With DFT-HSE06, we obtain for BeZnS2 (I-42d) a V/N of 16.9 Å³ per atom.
Calculations on ScAu₄ (I4/m, No. 87) with MACE-MPA-0 (machine-learned potential) yield a V/N of 18.2 Å³ per atom.
With SevenNet-0 (machine-learned potential), we obtain for Pt₃Ni₂Au (P4/mmm, No. 123) (7.5 GPa) a V/N of 14.2 Å³ per atom.
Calculations on ScMg₂ (Cmcm, No. 63) with HSEsol yield a V/N of 22.6 Å³ per atom.